Simulation summary

Q: What does BEEF-vdW give for Co2PtCu4Al3 [P3m1] (remark: doubtful)?
A: The volume is 14.6 Å3/atom.